First-principles data

shorted FeCAP made of (001)-oriented Pca21 Hf₀.₅Zr₀.₅O₂ and Mo(110) electrodes, 8 cation planes thick, ordered alloy, bcc Mo strained to fit the film, abrupt single-domain model, polarization counted from cubic fluorite, with Ta in place of all the outermost cations and 1/2 O added for each outermost cation at its top interface, polarized toward the top interface, planes counted from the interface that the polarization points away from by r2SCAN+rVV10 (remark: not checked against measurements) → g(E_F) for cation layer 1 0.088 per eV per cation, g(E_F) for cation layer 2 0.0056 per eV per cation, g(E_F) for cation layer 3 0.00028 per eV per cation, g(E_F) for cation layer 4 2.7e-05 per eV per cation, g(E_F) for cation layer 5 7.9e-05 per eV per cation, g(E_F) for cation layer 6 0.00084 per eV per cation
shorted FeCAP made of (111)-oriented Pca21 ZrO₂ and Ru(0001) electrodes, 4 cation planes thick, hcp Ru strained to fit the film, abrupt single-domain model, polarization counted from cubic fluorite, planes counted from the interface that the polarization points away from by r2SCAN+rVV10 (remark: not checked against measurements) → g(E_F) for cation layer 1 0.087 per eV per cation, g(E_F) for cation layer 2 0.0049 per eV per cation, g(E_F) for cation layer 3 0.0059 per eV per cation, g(E_F) for cation layer 4 0.11 per eV per cation
shorted metal-ferroelectric-metal structure of Pca2_1 HfO₂(001) with Nb-terminated NbN(111) as top and bottom electrodes, thickness 8 cation planes, NaCl-type NbN strained to the film, abrupt single-domain model, cubic fluorite as the polarization reference, plane index starting at the interface that P points away from by r2SCAN+rVV10 (remark: not checked against measurements) → g(E_F) for cation layer 1 0.16 per eV per cation, g(E_F) for cation layer 2 0.010 per eV per cation, g(E_F) for cation layer 3 0.00043 per eV per cation, g(E_F) for cation layer 4 4.8e-05 per eV per cation, g(E_F) for cation layer 5 5.5e-05 per eV per cation, g(E_F) for cation layer 6 0.00074 per eV per cation
short-circuited Pt(001)/PbTiO₃(001)/Pt(001) capacitor with a tetragonal P4mm film, 9 cation planes thick, ending in TiO2, fcc Pt strained to fit the film, abrupt single-domain model, planes counted from the interface that the polarization points away from by r2SCAN+rVV10 (remark: not checked against measurements) → g(E_F) for cation layer 1 0.069 per eV per cation, g(E_F) for cation layer 2 0.0062 per eV per cation, g(E_F) for cation layer 3 0.0040 per eV per cation, g(E_F) for cation layer 4 0.00019 per eV per cation, g(E_F) for cation layer 5 0.0012 per eV per cation, g(E_F) for cation layer 6 0.00071 per eV per cation
shorted FeCAP made of (001)-oriented Pca21 Hf₀.₅Zr₀.₅O₂ and Al(111) electrodes, 8-cation-layer ordered-alloy film, fcc Al coherently strained to it, single domain, atomically abrupt interfaces, cubic fluorite as the polarization reference, P pointing from layer 1 to the last layer by r2SCAN+rVV10 (remark: not checked against measurements; the electrode is strained by up to 6.9%) → g(E_F) for cation layer 1 0.087 per eV per cation, g(E_F) for cation layer 2 0.0041 per eV per cation, g(E_F) for cation layer 3 0.00034 per eV per cation, g(E_F) for cation layer 4 3.6e-05 per eV per cation, g(E_F) for cation layer 5 7.5e-05 per eV per cation, g(E_F) for cation layer 6 0.0010 per eV per cation
a shorted capacitor of polar (Pca21) Hf0.5Zr0.5O2 (111) between Ru(0001) electrodes, 6 cation planes thick, ordered alloy, hcp Ru strained to fit the film, abrupt single-domain model, polarization counted from cubic fluorite, polarized from bottom to top, with one O vacancy in the outermost layer at the top interface, one per 45 Å², neutral cell, planes counted from the interface that the polarization points away from by r2SCAN+rVV10 (remark: not checked against measurements) → g(E_F) for cation layer 1 0.096 per eV per cation, g(E_F) for cation layer 2 0.0056 per eV per cation, g(E_F) for cation layer 3 0.00028 per eV per cation, g(E_F) for cation layer 4 0.00040 per eV per cation, g(E_F) for cation layer 5 0.0082 per eV per cation, g(E_F) for cation layer 6 0.17 per eV per cation
a shorted capacitor of tetragonal (P4mm) PbTiO3 (001) between RuO2-ended SrRuO3(001) electrodes, 17 cation planes thick, ending in PbO, at -3% biaxial strain, cubic perovskite SrRuO3 strained to fit the film, abrupt single-domain model, planes counted from the interface that the polarization points away from by r2SCAN+rVV10 (remark: not checked against measurements) → g(E_F) for cation layer 1 0.11 per eV per cation, g(E_F) for cation layer 2 0.012 per eV per cation, g(E_F) for cation layer 3 0.0014 per eV per cation, g(E_F) for cation layer 4 0.00018 per eV per cation, g(E_F) for cation layer 5 1.1e-05 per eV per cation, g(E_F) for cation layer 6 2.3e-06 per eV per cation
shorted metal-ferroelectric-metal structure of Pca2_1 HfO₂(001) with N-terminated ZrN(111) as top and bottom electrodes, thickness 8 cation planes, NaCl-type ZrN strained to the film, abrupt single-domain model, cubic fluorite as the polarization reference, plane index starting at the interface that P points away from by r2SCAN+rVV10 (remark: not checked against measurements; the electrode is strained by up to 6.9%; an electrode reconstructed) → g(E_F) for cation layer 1 6.9e-05 per eV per cation, g(E_F) for cation layer 2 4e-06 per eV per cation, g(E_F) for cation layer 3 2.6e-07 per eV per cation, g(E_F) for cation layer 4 2.2e-07 per eV per cation, g(E_F) for cation layer 5 2.3e-06 per eV per cation, g(E_F) for cation layer 6 2.8e-05 per eV per cation